* La2Ni4In5 (Fmmm): r2SCAN meta-GGA interband ε2 (3 eV) 14, interband ε2 (5 eV) 7.8
* ZnIrFeNb (No. 216), recoil-free γ-ray resonance absorption by iridium-193: r2SCAN meta-GGA isomer shift against Ir metal (Ir) 1.04 mm/s
* CoAgRbBr5 (No. 15): r²SCAN+U+rVV10 mean electron mass 1.10 electron masses
* AuV3O9 (C2/c): r2SCAN meta-GGA mean electron mass 1.60 electron masses
* ZnIr4Sc3 (No. 123): r2SCAN meta-GGA volume 15.8 Å³ per atom
* CaMgSnCl6 (P-31c): r²SCAN with spin–orbit coupling valence spin splitting 0.00 meV, valence spin splitting coefficient α 0.00 eV Å, conduction spin splitting 0.00 meV, conduction spin splitting coefficient α 0.00 eV Å
* CuLaSrTe2S (No. 63): r²SCAN+rVV10 field gradient Vzz (Te) 16.7 ×10²¹ V/m², field gradient's asymmetry (Te) 0.52, field gradient Vzz (S) 6.93 ×10²¹ V/m², field gradient's asymmetry (S) 0.65, quadrupole coupling size (S) 11.6 MHz, highest NQR line (S) 6.21 MHz
* La2SrP2N6 (No. 2): r2SCAN meta-GGA mean Bader charge (Sr) 1.57 e, mean Bader charge (La) 2.04 e, mean Bader charge (P) 3.19 e, mean Bader charge (N) -2.00 e